First-principles data

| compound | system | theory | remark | core-level Ru 3d5/2 binding energy (from the Fermi level, calibrated to one measured line) [eV] | core-level Ru 3d5/2 binding-energy shift (relative to the substrate's own line) [eV] |
|---|---|---|---|---|---|
| bare Ru(0001) | surface Ru atom (bonded to 9 Ru, and to C of the adsorbate; 0.1 Å above the adsorbate-free surface's top heavy atom) beside reacted Mo(C6H6)2 (split into C12H10Mo (on Ru) and 2 × H (on Ru)), coverage 0.99 per nm² | RPBE ΔSCF on r2SCAN+rVV10 geometries | its lab check passed, but had no case like this; other products may be lower | 279.67 | -0.32 |